Computed values

polar orthorhombic (Pca21) ZrO2 with Ca on 3.12% of the cation sites and compensating vacancies on 1.56% of the O sites, stress-free, one quasi-random Zr31CaO63 cell, single domain, axis 1 the long one and 3 along the polarization as counted from fluorite by GGA-PBEsol (remark: not checked against measurements) => piezoelectric charge coefficient (d33) -2.2 pm/V, piezoelectric charge coefficient (d31) -1.4 pm/V, piezoelectric charge coefficient (d32) -3.5 pm/V, piezoelectric charge coefficient (d15) -2.7 pm/V, piezoelectric charge coefficient (d24) 9.5 pm/V, effective thin-film piezoelectric constant d33,f, clamped in plane, along c -3.83 pm/V
wurtzite GaN co-doped with Ca (16.7% of cation sites) and Ge (16.7% of cation sites), stress-free, one quasi-random Ga32Ca8Ge8N48 cell, single domain by r2SCAN meta-GGA (remark: the same calculation in r2SCAN+rVV10 missed its lab check) => piezoelectric charge coefficient (d33) 4.3 pm/V, piezoelectric charge coefficient (d31) -2.1 pm/V, piezoelectric charge coefficient (d15) -4.0 pm/V, effective thin-film piezoelectric constant d33,f, clamped in plane, along c 2.78 pm/V
polar o-ZrO2 with 12.5% of the cations replaced by Y and 3.12% of the O sites left vacant as compensation, stress-free, one quasi-random Zr28Y4O62 cell, single domain, axis 1 the long one and 3 along the polarization as counted from fluorite by r²SCAN+rVV10 (remark: not checked against measurements; a more distorted form of the stress-free polar phase is lower) => piezoelectric charge coefficient (d33) -2.0 pm/V, piezoelectric charge coefficient (d31) 1.5 pm/V, piezoelectric charge coefficient (d32) -3.3 pm/V, piezoelectric charge coefficient (d15) 0.5 pm/V, piezoelectric charge coefficient (d24) 11.1 pm/V, effective thin-film piezoelectric constant d33,f, clamped in plane, along c -2.70 pm/V
wurtzite AlN alloyed with Ga at 16.7% of the cation sites, stress-free, one quasi-random Al40Ga8N48 cell, single domain by r2SCAN meta-GGA (remark: the same calculation in r2SCAN+rVV10 missed its lab check) => piezoelectric charge coefficient (d33) 4.2 pm/V, piezoelectric charge coefficient (d31) -1.8 pm/V, piezoelectric charge coefficient (d15) -2.6 pm/V, effective thin-film piezoelectric constant d33,f, clamped in plane, along c 3.29 pm/V
wurtzite AlN with hafnium substituted on 18.8% of cation sites and a compensating cation-vacancy concentration of 6.25% of cation sites, stress-free, one quasi-random Al36Hf9N48 cell, single domain by GGA-PBEsol (remark: the same calculation in r2SCAN+rVV10 missed its lab check) => piezoelectric charge coefficient (d33) 21.7 pm/V, piezoelectric charge coefficient (d31) -6.7 pm/V, piezoelectric charge coefficient (d15) -3.5 pm/V, effective thin-film piezoelectric constant d33,f, clamped in plane, along c 14.61 pm/V
Si,C-codoped wurtzite Al0.67Sc0.33N with 8.33% of the cation sites occupied by Si and 8.33% of the anion sites by C, stress-free, one quasi-random Al28Sc16Si4C4N44 cell, single domain by HSE06 hybrid DFT (remark: the same calculation in r2SCAN+rVV10 missed its lab check) => piezoelectric charge coefficient (d33) 23.7 pm/V, piezoelectric charge coefficient (d31) -8.2 pm/V, piezoelectric charge coefficient (d15) -1.9 pm/V, effective thin-film piezoelectric constant d33,f, clamped in plane, along c 13.36 pm/V
HfO2 (Pca2₁) doped with Ti at 3.12% of the cation sublattice, stress-free, one quasi-random Hf31TiO64 cell, single domain, axis 1 the long one and 3 along the polarization as counted from fluorite by r²SCAN+rVV10 (remark: not checked against measurements) => piezoelectric charge coefficient (d33) -2.1 pm/V, piezoelectric charge coefficient (d31) -3.3 pm/V, piezoelectric charge coefficient (d32) -2.0 pm/V, piezoelectric charge coefficient (d15) -3.2 pm/V, piezoelectric charge coefficient (d24) 6.6 pm/V, effective thin-film piezoelectric constant d33,f, clamped in plane, along c -3.65 pm/V
polar o-ZrO2 co-doped on the cation sublattice with Sc (12.5%) and Nb (12.5%), stress-free, one quasi-random Zr24Sc4Nb4O64 cell, single domain, axis 1 the long one and 3 along the polarization as counted from fluorite by r2SCAN meta-GGA (remark: not checked against measurements) => piezoelectric charge coefficient (d33) -1.9 pm/V, piezoelectric charge coefficient (d31) -7.4 pm/V, piezoelectric charge coefficient (d32) -3.2 pm/V, piezoelectric charge coefficient (d15) -6.0 pm/V, piezoelectric charge coefficient (d24) 9.2 pm/V, effective thin-film piezoelectric constant d33,f, clamped in plane, along c -4.48 pm/V
polar o-HfO2 with 6.25% of the cations replaced by Be and 3.12% of the O sites left vacant as compensation, stress-free, one quasi-random Hf30Be2O62 cell, single domain, axis 1 the long one and 3 along the polarization as counted from fluorite by GGA-PBEsol (remark: not checked against measurements) => piezoelectric charge coefficient (d33) -1.6 pm/V, piezoelectric charge coefficient (d31) -2.8 pm/V, piezoelectric charge coefficient (d32) -1.7 pm/V, piezoelectric charge coefficient (d15) -0.3 pm/V, piezoelectric charge coefficient (d24) 10.2 pm/V, effective thin-film piezoelectric constant d33,f, clamped in plane, along c -2.96 pm/V
wurtzite Al0.67Sc0.33N with Zn on 2.08% of the cation sites and Si on 2.08% of the cation sites, stress-free, one quasi-random Al30Sc16SiZnN48 cell, single domain by r²SCAN+rVV10 (remark: this method missed its lab check) => piezoelectric charge coefficient (d33) 22.3 pm/V, piezoelectric charge coefficient (d31) -8.1 pm/V, piezoelectric charge coefficient (d15) -2.5 pm/V, effective thin-film piezoelectric constant d33,f, clamped in plane, along c 12.08 pm/V
Pca2_1 HfO2:(Y,Si) with 6.25% Y and 3.12% Si on the cation sublattice and 1.56% charge-compensating V_O on the O sublattice, stress-free, one quasi-random Hf29Y2SiO63 cell, single domain, axis 1 the long one and 3 along the polarization as counted from fluorite by GGA-PBEsol (remark: not checked against measurements) => piezoelectric charge coefficient (d33) -1.1 pm/V, piezoelectric charge coefficient (d31) -1.4 pm/V, piezoelectric charge coefficient (d32) -1.8 pm/V, piezoelectric charge coefficient (d15) 0.5 pm/V, piezoelectric charge coefficient (d24) 9.8 pm/V, effective thin-film piezoelectric constant d33,f, clamped in plane, along c -2.12 pm/V
polar orthorhombic (Pca21) ZrO2 with Al on 6.25% of the cation sites and F on 3.12% of the anion sites, stress-free, one quasi-random Zr30Al2O62F2 cell, single domain, axis 1 the long one and 3 along the polarization as counted from fluorite by GGA-PBEsol (remark: not checked against measurements) => piezoelectric charge coefficient (d33) -2.8 pm/V, piezoelectric charge coefficient (d31) -5.1 pm/V, piezoelectric charge coefficient (d32) -2.0 pm/V, piezoelectric charge coefficient (d15) -13.4 pm/V, piezoelectric charge coefficient (d24) 11.4 pm/V, effective thin-film piezoelectric constant d33,f, clamped in plane, along c -4.80 pm/V
polar o-ZrO2 with 12.5% of the cations replaced by Nd and 3.12% of the O sites left vacant as compensation, stress-free, one quasi-random Zr28Nd4O62 cell, single domain, axis 1 the long one and 3 along the polarization as counted from fluorite by r²SCAN+rVV10 (remark: not checked against measurements; the polar phase is strongly distorted) => piezoelectric charge coefficient (d33) 0.4 pm/V, piezoelectric charge coefficient (d31) 1.2 pm/V, piezoelectric charge coefficient (d32) -2.0 pm/V, piezoelectric charge coefficient (d15) 4.2 pm/V, piezoelectric charge coefficient (d24) 13.0 pm/V, effective thin-film piezoelectric constant d33,f, clamped in plane, along c 0.03 pm/V
polar orthorhombic (Pca21) Hf0.5Zr0.5O2 with Gd on 12.5% of the cation sites, Ti on 6.25% of the cation sites and compensating vacancies on 3.12% of the O sites, stress-free, one quasi-random Hf13Zr13Gd4Ti2O62 cell, single domain, axis 1 the long one and 3 along the polarization as counted from fluorite by DFT-LDA (remark: not checked against measurements; the polar phase is strongly distorted) => piezoelectric charge coefficient (d33) -1.7 pm/V, piezoelectric charge coefficient (d31) 0.0 pm/V, piezoelectric charge coefficient (d32) -0.9 pm/V, piezoelectric charge coefficient (d15) 1.1 pm/V, piezoelectric charge coefficient (d24) 10.6 pm/V, effective thin-film piezoelectric constant d33,f, clamped in plane, along c -2.05 pm/V
Pca2_1 HfO2:(Y,Si) with 12.5% Y and 6.25% Si on the cation sublattice and 3.12% charge-compensating V_O on the O sublattice, stress-free, one quasi-random Hf26Y4Si2O62 cell, single domain, axis 1 the long one and 3 along the polarization as counted from fluorite by r2SCAN meta-GGA (remark: not checked against measurements; the polar phase is strongly distorted; functionals disagree widely) => piezoelectric charge coefficient (d33) -5.1 pm/V, effective thin-film piezoelectric constant d33,f, clamped in plane, along c -7.99 pm/V
Si,C-codoped wurtzite AlN with 4.17% of the cation sites occupied by Si and 4.17% of the anion sites by C, stress-free, one quasi-random Al46Si2C2N46 cell, single domain by HSE06 hybrid DFT (remark: the same calculation in r2SCAN+rVV10 missed its lab check) => piezoelectric charge coefficient (d33) 5.3 pm/V, piezoelectric charge coefficient (d31) -2.1 pm/V, piezoelectric charge coefficient (d15) -2.5 pm/V, effective thin-film piezoelectric constant d33,f, clamped in plane, along c 4.05 pm/V
wurtzite GaN co-doped with Li (4.17% of cation sites) and P (4.17% of cation sites), stress-free, one quasi-random Ga44Li2P2N48 cell, single domain by GGA-PBEsol (remark: the same calculation in r2SCAN+rVV10 missed its lab check) => piezoelectric charge coefficient (d33) 2.8 pm/V, piezoelectric charge coefficient (d31) -1.5 pm/V, piezoelectric charge coefficient (d15) -3.2 pm/V, effective thin-film piezoelectric constant d33,f, clamped in plane, along c 2.02 pm/V
wurtzite Al0.67Sc0.33N alloyed with Y at 2.08% of the cation sites, stress-free, one quasi-random Al31Sc16YN48 cell, single domain by DFT-LDA (remark: the same calculation in r2SCAN+rVV10 missed its lab check) => piezoelectric charge coefficient (d33) 35.5 pm/V, piezoelectric charge coefficient (d31) -12.6 pm/V, piezoelectric charge coefficient (d15) -2.7 pm/V, effective thin-film piezoelectric constant d33,f, clamped in plane, along c 15.85 pm/V
polar orthorhombic (Pca21) Hf0.5Zr0.5O2 with Cd on 9.38% of the cation sites and compensating vacancies on 4.69% of the O sites, stress-free, one quasi-random Zr15Hf14Cd3O61 cell, single domain, axis 1 the long one and 3 along the polarization as counted from fluorite by r²SCAN+rVV10 (remark: not checked against measurements; the polar phase is strongly distorted; a more distorted form of the stress-free polar phase is lower; functionals disagree widely) => piezoelectric charge coefficient (d33) -1.4 pm/V, effective thin-film piezoelectric constant d33,f, clamped in plane, along c -1.52 pm/V
wurtzite GaN co-doped with Sr (25% of cation sites) and Ge (25% of cation sites), stress-free, one quasi-random Ga24Sr12Ge12N48 cell, single domain by DFT-LDA (remark: the same calculation in r2SCAN+rVV10 missed its lab check; the gap is narrow, which makes responses unsure) => piezoelectric charge coefficient (d33) 6.0 pm/V, piezoelectric charge coefficient (d31) -2.6 pm/V, piezoelectric charge coefficient (d15) -3.8 pm/V, effective thin-film piezoelectric constant d33,f, clamped in plane, along c 3.98 pm/V
polar o-ZrO2 co-doped on the cation sublattice with La (12.5%) and Nb (12.5%), stress-free, one quasi-random Zr24La4Nb4O64 cell, single domain, axis 1 the long one and 3 along the polarization as counted from fluorite by GGA-PBEsol (remark: not checked against measurements; the polar phase is strongly distorted; uncertain, as one strain is very soft) => piezoelectric charge coefficient (d33) -99.4 pm/V, piezoelectric charge coefficient (d31) -10.7 pm/V, piezoelectric charge coefficient (d32) -2.9 pm/V, piezoelectric charge coefficient (d15) -157.2 pm/V, piezoelectric charge coefficient (d24) -21.0 pm/V
wurtzite Al0.75Sc0.25N alloyed with Ga at 8.33% of the cation sites, stress-free, one quasi-random Al32Sc12Ga4N48 cell, single domain by GGA-PBEsol (remark: the same calculation in r2SCAN+rVV10 missed its lab check) => piezoelectric charge coefficient (d33) 16.1 pm/V, piezoelectric charge coefficient (d31) -6.0 pm/V, piezoelectric charge coefficient (d15) -3.0 pm/V, effective thin-film piezoelectric constant d33,f, clamped in plane, along c 9.51 pm/V
polar orthorhombic (Pca21) HfO2 with C on 6.25% of the cation sites, stress-free, one quasi-random Hf30C2O64 cell, single domain, axis 1 the long one and 3 along the polarization as counted from fluorite by GGA-PBEsol (remark: not checked against measurements) => piezoelectric charge coefficient (d33) -0.4 pm/V, piezoelectric charge coefficient (d31) -2.9 pm/V, piezoelectric charge coefficient (d32) -1.9 pm/V, piezoelectric charge coefficient (d15) -2.7 pm/V, piezoelectric charge coefficient (d24) 6.8 pm/V, effective thin-film piezoelectric constant d33,f, clamped in plane, along c -1.86 pm/V
w-AlN:B with B at 25% of cation sites, filling adjacent (0001) cation layers successively, stress-free, Al36B12N48 cell, single domain by DFT-LDA (remark: the same calculation in r2SCAN+rVV10 missed its lab check) => piezoelectric charge coefficient (d33) 5.1 pm/V, piezoelectric charge coefficient (d31) -2.4 pm/V, piezoelectric charge coefficient (d15) -4.0 pm/V, effective thin-film piezoelectric constant d33,f, clamped in plane, along c 3.66 pm/V
wurtzite Al0.67Sc0.33N alloyed with B at 16.7% of the cation sites, stress-free, one quasi-random Al24Sc16B8N48 cell, single domain by HSE06 hybrid DFT (remark: the same calculation in r2SCAN+rVV10 missed its lab check) => piezoelectric charge coefficient (d33) 21.1 pm/V, piezoelectric charge coefficient (d31) -7.4 pm/V, piezoelectric charge coefficient (d15) -1.9 pm/V, effective thin-film piezoelectric constant d33,f, clamped in plane, along c 12.14 pm/V
w-AlN with 25% In on the cation sublattice, ordered as complete columns parallel to c, stress-free, Al36In12N48 cell, single domain by r²SCAN+rVV10 (remark: this method missed its lab check) => piezoelectric charge coefficient (d33) 5.5 pm/V, piezoelectric charge coefficient (d31) -2.4 pm/V, piezoelectric charge coefficient (d15) -3.8 pm/V, effective thin-film piezoelectric constant d33,f, clamped in plane, along c 4.03 pm/V
wurtzite AlN co-doped with Sr (12.5% of cation sites) and Zr (12.5% of cation sites), stress-free, one quasi-random Al36Sr6Zr6N48 cell, single domain by DFT-LDA (remark: the same calculation in r2SCAN+rVV10 missed its lab check) => piezoelectric charge coefficient (d33) 10.6 pm/V, piezoelectric charge coefficient (d31) -4.7 pm/V, piezoelectric charge coefficient (d15) -5.1 pm/V, effective thin-film piezoelectric constant d33,f, clamped in plane, along c 6.37 pm/V
polar orthorhombic (Pca21) Hf0.5Zr0.5O2 with Te on 3.12% of the cation sites, stress-free, one quasi-random Zr16Hf15TeO64 cell, single domain, axis 1 the long one and 3 along the polarization as counted from fluorite by r²SCAN+rVV10 (remark: not checked against measurements) => piezoelectric charge coefficient (d33) -2.0 pm/V, piezoelectric charge coefficient (d31) -2.7 pm/V, piezoelectric charge coefficient (d32) -2.2 pm/V, piezoelectric charge coefficient (d15) -2.7 pm/V, piezoelectric charge coefficient (d24) 7.3 pm/V, effective thin-film piezoelectric constant d33,f, clamped in plane, along c -3.52 pm/V
Zn,O-codoped wurtzite GaN with 2.08% of the cation sites occupied by Zn and 2.08% of the anion sites by O, stress-free, one quasi-random Ga47ZnN47O cell, single domain by DFT-LDA (remark: the same calculation in r2SCAN+rVV10 missed its lab check) => piezoelectric charge coefficient (d33) 2.8 pm/V, piezoelectric charge coefficient (d31) -1.5 pm/V, piezoelectric charge coefficient (d15) -3.4 pm/V, effective thin-film piezoelectric constant d33,f, clamped in plane, along c 2.03 pm/V
(C, O)-codoped wurtzite AlN (2.08% and 2.08% of anion sites, respectively), stress-free, Al48CN46O cell, single domain by HSE06 hybrid DFT (remark: the same calculation in r2SCAN+rVV10 missed its lab check) => piezoelectric charge coefficient (d33) 5.1 pm/V, piezoelectric charge coefficient (d31) -2.1 pm/V, piezoelectric charge coefficient (d15) -2.5 pm/V, effective thin-film piezoelectric constant d33,f, clamped in plane, along c 3.85 pm/V
wurtzite AlN alloyed with B at 16.7% of the cation sites, stress-free, one quasi-random Al40B8N48 cell, single domain by r2SCAN meta-GGA (remark: the same calculation in r2SCAN+rVV10 missed its lab check) => piezoelectric charge coefficient (d33) 3.6 pm/V, piezoelectric charge coefficient (d31) -1.5 pm/V, piezoelectric charge coefficient (d15) -0.8 pm/V, effective thin-film piezoelectric constant d33,f, clamped in plane, along c 2.76 pm/V
hexagonal wurtzite GaN having Ca on 12.5% of its cation sites and compensating vacancies on 4.17% of its N sites, stress-free, one quasi-random Ga42Ca6N46 cell, single domain by HSE06 hybrid DFT (remark: the same calculation in r2SCAN+rVV10 missed its lab check) => piezoelectric charge coefficient (d33) 7.9 pm/V, piezoelectric charge coefficient (d31) -3.9 pm/V, piezoelectric charge coefficient (d15) -4.8 pm/V, effective thin-film piezoelectric constant d33,f, clamped in plane, along c 5.26 pm/V